Calculated properties

formula & space group & method & remark & position of the strongest Raman peak between 120 and 400 cm⁻¹ [1/cm] \\
\hline
LuSb3O6 & R-3 & r2SCAN & with a line 97% as strong at 264 cm⁻¹ & 342 \\